Within PET-OMat-S (machine-learned potential), tetragonal CrHf2N5Nb2 (space group I4/mmm, no. 139) (+1.2% (001) biaxial strain) is found to have a cell volume per atom of 11.2 Å^3/atom.
Within SevenNet-l3i5+D3(BJ) (machine-learned potential), triclinic Hf2O12Si3Zr (space group P1, no. 1) is found to have a cell volume per atom of 16.7 Å^3/atom.
Within MACE-MPA-0 (machine-learned potential), orthorhombic Al5Hf3 (space group Pmmm, no. 47) is found to have a cell volume per atom of 17.9 Å^3/atom.
Within PBE, orthorhombic In3Lu2Sn3 (space group Pmm2, no. 25) is found to have a cell volume per atom of 25.1 Å^3/atom.